Simulation summary

RPBE gives the (001) facet of Be3Cu29Ge4 [C2/m] an adsorption energy of OH by RPBE of 0.11 eV, an adsorption energy of Cl by RPBE of -0.95 eV and an adsorption energy of Cl less that of OH by RPBE of -1.06 eV.

r2SCAN+rVV10, against HSE06's band edges predicts that a hydrogen interstitial (H_i) in PtPdS4 [P2_1/c] has a defect's donor level, below the conduction-band bottom of 0.61 eV, a defect's acceptor level, above the valence-band top of 0.58 eV, a defect's deepest level, from the nearer band edge of 0.58 eV and a formation energy of interstitial H⁺ at the valence-band top of 0.79 eV.

DFT (r2SCAN) predicts that AuInTe2 [R-3m] has a calculated band gap of 0.00 eV.

DFT (r2SCAN) predicts that the (110) facet of Ba4As2Te [I-42d] has a surface energy of 0.58 J/m2.

a learned potential, on slabs that it relaxed and DFT didn't predicts that CsAg2Zn2AsTe2 [P-4m2] (face: (0 0 1)) has a mean surface energy of the equilibrium shape, from slabs that a learned potential relaxed and DFT didn't of 0.40 J/m², a share of the equilibrium shape on its main form of face, from slabs that a learned potential relaxed and DFT didn't of 25 %, a flatness of the equilibrium shape, from slabs that a learned potential relaxed and DFT didn't of 1.23, an elongation of the equilibrium shape, from slabs that a learned potential relaxed and DFT didn't of 1, a sphericity of the equilibrium shape, from slabs that a learned potential relaxed and DFT didn't of 0.95 and a share of the equilibrium shape on {001}, from slabs that a learned potential relaxed and DFT didn't of 16 %.

DFT (r2SCAN) gives Sc3BaS4 [R-3m] an energy of formation of -2.12 eV/atom.

DFT (r2SCAN) predicts that Hf3ZrO6 [Cmm2] has a shear modulus of 133 GPa and a Young's modulus of 340 GPa.

DFT (r2SCAN) predicts that W4Nb5CsSi18N36 [P-6] has a states at Fermi level of 0.13 per eV per atom.

r2SCAN+rVV10 predicts that the (10-12) facet of Mo3B2S9 [P-62m] has a surface energy of 1.25 J/m2.

DFT (r2SCAN) predicts that CuNb29N50 [Amm2] has a volume of 12.9 Å³/atom.

r2SCAN+U gives Ge2MoO6 [C2/c] a largest atomic moment of 1.07 μB, a magnetisation of 0.20 T and a lead of parallel spins over the best other order of 1 meV per magnetic atom.

hybrid DFT (HSE06) predicts that romarchite (SnO) has a calculated band gap of 0.27 eV. Measurements on it find a band gap of 0.7 eV (indirect, approximate).

HSE06+D3 predicts that Ag2ZnGeTe4 [I-4] has a net moment of 0.00 μB/atom.

DFT (r2SCAN) gives CsTb7Ni4Cu12Si14Sb2 [P4/mmm] a density of 7.08 g/cm³, an energy above competing phases of 16 meV/atom and a states at Fermi level of 0.32 per eV per atom.

hybrid DFT (HSE06) predicts that Mo3CuBiO12 [P2_1/c] has a calculated band gap of 1.68 eV.

HSE06 with spin-orbit coupling where it matters, averaged at 300 K, over all directions predicts that AlIn2Mg3P3Se2S [Pmc2_1] has a mean hole mass in HSE06 of 0.55 mₑ.

r2SCAN+rVV10 predicts that BiInSe3 [R3m] has an energy of formation of -0.52 eV/atom.

r2SCAN+rVV10 gives the (0001) facet of stage-1 CsC8 (another cut) a surface energy of 0.35 J/m2.

hybrid DFT (HSE06) gives Sr11P6O2 [Ibam] a calculated band gap of 2.17 eV.

hybrid DFT (HSE06) gives AgBO2 [Cc] a calculated band gap of 2.77 eV.

DFT (r2SCAN) predicts that CuNi2Co2 [P-3m1] (remark: the magnetic order is undecided) has a largest atomic moment of 1.93 μB, a magnetisation of 0.00 T, a size of the spin polarisation at Fermi level of 0.00 % and a lead of parallel spins over the best other order of 0.0 meV per magnetic atom.

DFT (r2SCAN) predicts that NiCoSi2 [Pmn2_1] (remark: the magnetic order is undecided) has a largest atomic moment of 0.17 μB, a magnetisation of 0.04 T, a size of the spin polarisation at Fermi level of 9 % and a lead of parallel spins over the best other order of 1 meV per magnetic atom.

r2SCAN+U gives NiS2O7 [P2_1/c] a density of 2.74 g/cm³ and an energy above competing phases of 12 meV/atom.

DFT (PBEsol) gives Zn8CuCa7O16 [Pmn2_1] a shear modulus of 56 GPa and a Young's modulus of 144 GPa.

HSE06+D3 gives LaGeSe3 [R-3] a volume of 28.1 Å³/atom.

DFT (r2SCAN) gives Tl2GeF6 [R-3m] a shear modulus of 7 GPa and a Young's modulus of 20 GPa.

DD-RSH-CAM with spin-orbit coupling gives HgMgSi2P4 [I-4] a calculated band gap of 2.22 eV.

hybrid DFT (HSE06) gives PtNiK4C4 [P-3m1] a calculated least direct gap of 1.32 eV.

DFT (r2SCAN) gives Zn5InGaO8 [P2/m] a density of 6.01 g/cm³, an energy above competing phases of 7 meV/atom and a cohesive energy of 4.11 eV/atom.

r2SCAN+U predicts that WTeO6 [P2/c] has a volume of 12.1 Å³/atom.

hybrid DFT (HSE06) gives delafossite AlAgO2 [R-3m] a calculated least direct gap of 4.15 eV.

DFT (r2SCAN) gives the (100) surface of AlRuO4 [I41md] a surface energy of 1.12 J/m2.